compound	symmetry	case	theory	remark	isotropic HFCC of ²⁹Si [MHz]	anisotropic ²⁹Si hyperfine constant b (A∥ = a + 2b) [MHz]
diamond cubic Si	Fd-3m	Ga on Si's site next to interstitial Fe, charge +1, spin 2, about Cs symmetry, nucleus: Si with 3 Si at 2.35 to 2.37 Å, 1 Ga at 2.44 Å and 1 Fe at 2.81 Å, 2.81 Å from the atom with the most spin	PBEsol on HSE06 geometries	the isotropic part lacks core polarization	-8.87	-0.84
low quartz (SiO2)	-	Ag at an interstitial site, charge +2, spin 1/2, about C2 symmetry, nucleus: Si with 4 O at 1.59 to 1.66 Å, 3.36 Å from the atom with the most spin, mean of 2 alike	HSE06	the isotropic part lacks core polarization	2.43	-0.27
4H-SiC	-	P replacing Si complexed with a Si vacancy defect, 4H polytype, charge -1, spin 1, on the hexagonal site of Si and the quasi-cubic site of Si, about Cs symmetry, nucleus: Si with 4 C at 1.83 to 1.92 Å, 1.83 Å from the atom with the most spin, mean of 2 alike	DD-PBE0 on HSE06 geometries	the isotropic part lacks core polarization	11.0	-0.77
Si2N2O	Cmc21	antisite N on the O sublattice complexed with an O vacancy defect, charge 0, spin 1/2, about Cs symmetry, nucleus: Si with 1 O at 1.63 Å and 3 N at 1.72 Å, 4.16 Å from the atom with the most spin, mean of 2 alike	r2SCAN on HSE06 geometries	the isotropic part lacks core polarization	-6.56	-0.87
β-Si3N4	P63/m	N vacancy defect, charge +2, spin 1/2, on the N site with 3 Si at a mean 1.73 Å, about Cs symmetry, nucleus: Si with 4 N at 1.72 to 1.76 Å, 2.96 Å from the atom with the most spin, mean of 4 alike	r2SCAN on HSE06 geometries	this charge is never the stable one; the isotropic part lacks core polarization	-5.59	-0.36